compound  symmetry  system  theory  remark  enthalpy relative to the Cmmm phase [meV atom⁻¹]
Ta$_{2}$S$_{5}$  P2/m  at a pressure of 3 GPa  LAK  doubtful: it includes the strain energy of another functional's geometry  0.330